DFT results

According to rVV10, C<sub>6</sub>H<sub>2</sub>F<sub>4</sub>O<sub>2</sub> (space group P2<sub>1</sub>/c) (remark: without LO-TO splitting) has a highest optical phonon frequency at Γ of 3276 cm^-1.
At the MS2 level, TaNb<sub>2</sub>CN<sub>2</sub> (space group P3m1) shows a calculated energy band gap of 0.00 eV.
At the HSE06 level, the Fe-Co-Ni compound Fe<sub>5</sub>Co<sub>2</sub>Ni<sub>5</sub> (space group C2/m) (+3.38% shear strain between [010] and [001]) shows a calculated energy band gap of 0.00 eV.
At the vdW-DF-C09 level, In<sub>2</sub>Al<sub>2</sub>NAs<sub>3</sub> (space group P3m1) shows an average volume per atom of 22.5 A^3/atom.
According to r2SCAN, the Au-Cu-Sn compound AuCu<sub>3</sub>Sn<sub>4</sub> (space group P-3m1) (-0.5% uniaxial strain along [11-20]) has an average volume per atom of 19.6 A^3/atom.
According to MACE-MPA-0 (machine-learned potential), the Sc-Ag compound Sc<sub>2</sub>Ag<sub>5</sub> (space group I4/mmm) has a stiffness matrix element C44 of 44.39 GPa and a Poisson's ratio ν<sub>H</sub> in the Hill approximation of 0.352.
According to PBEsol+SOC, vanadium telluride (VTe<sub>2</sub>) (space group Pnnm) (remark: not the ground state) has a total magnetic moment per atom of 0.00 μB/atom.
At the rMS-RPBEl level, SrPdS<sub>2</sub>O (space group Cmcm) (on the lattice of SrNiS2O) shows a DOS near E<sub>F</sub> (about ±0.2 eV) of 0.377 states/eV per atom.
According to optB88-vdW, Cd2SeTe (space group P3m1) (remark: doubtful: the gap is so narrow that the bands may be crossed or inverted) has a calculated smallest valence-to-conduction band gap at the same k-point of 0.042 eV.
According to SevenNet-0 (machine-learned potential), Ag4La3SbO4S4 (space group I4mm) has a formation enthalpy of -1.66 eV/atom.
At the r2SCAN level, titanium niobium phosphide (TiNb<sub>3</sub>P<sub>4</sub>) (space group Pmm2) shows a DOS near E<sub>F</sub> (about ±0.2 eV) of 0.477 states/eV per atom, a VRH shear modulus G of 91.70 GPa, a polycrystalline Young's modulus (Hill) of 226.8 GPa, a Poisson's ratio ν<sub>H</sub> in the Hill approximation of 0.237, an isotropic aggregate V<sub>P</sub> of 6.593 km s⁻¹ and a transverse elastic wave velocity in the polycrystal of 3.872 km s⁻¹.
At the PBEsol level, PtPdGe2 (space group Pmn21) (-0.75% biaxial strain in the (001) plane) shows a DOS near E<sub>F</sub> (about ±0.2 eV) of 0.263 states/eV per atom, a strain energy per atom of 1.269 meV/atom and a mean in-plane stress (negative in compression) of -1.637 GPa.